Calculated properties

| compound | case | theory | remark | barrier height ΔE‡ above the adsorbed pre-reaction complex [eV] | ETS (relative to separated reactants) [eV] | activation energy of the reverse reaction [eV] |
|---|---|---|---|---|---|---|
| amorphous Si2N2O with 1.7 NH2, 3.4 OH and 3.4 NH per nm² | etch step (*NH)(*O)SiF2 + HF(g) → (*NH)SiF3 + *OH (HF breaking the Si-O back bond; once the site has reacted with 1 HF), at the Si that starts bonded to F at 1.58, F at 1.60, O at 1.62 and N at 1.68 Å, whose 1.62 Å bond breaks, 1.18 nm² cell | r2SCAN+rVV10 | this method missed its lab check on barriers; a higher saddle may lie on the way; its edge-sharing tetrahedra may be unusually reactive; one patch of a glass that a learned potential made; one site of one small amorphous model; the surface is metastable, as it has a lower form | 1.93 | 0.90 | 1.13 |